We ran r2SCAN on TiTa2 (space group P4_2/mnm, #136) and found that its bulk modulus is 173 GPa.
When Hg36O35(O3) (space group C2, #5) is calculated with HSE06, the calculated band gap is 3.0 eV.